DFT results

amorphous InGaZnO_x (In/Ga/Zn molar ratio 1/3/6), 7 In atoms, melt-quench model no. 7, without defects
functional: r2SCAN
remark: not checked against measurements; a learned potential made the glass
initial-state contribution to the indium 1s binding-energy shift, averaged over the 4 atoms bonded to 5 O and referenced to the average of all indium atoms: -0.05 eV